Simulation summary

Formula & Symmetry & Case & Method & Result \\
\hline
BiSb3Se4Te2 & - & isolated sheet, isotropic in-plane strain of -1.6% & PBE & mean distance to the nearest neighbour 2.844 Å; height between the outermost atoms 7.375 Å; shortest distance from Sb to its first shell of neighbours 2.707 Å; longest distance from Sb to its first shell of neighbours 3.133 Å \\
indium(III) chloride & P21/c, No. 14 & - & rev-vdW-DF2 & mean distance from the Cl site to its first shell of neighbours 2.426 Å \\